First-principles data

Ga8P7Sb (Cm, monoclinic), +4.5% strain along [010], no Poisson relaxation | GLLB-SC | calculated minimum vertical band gap: 0.680 eV
Mg2GeSnN4 (Pc, monoclinic), biaxially strained by -1% in the (001) plane | HSE06@PBE | calculated minimum vertical band gap: 2.851 eV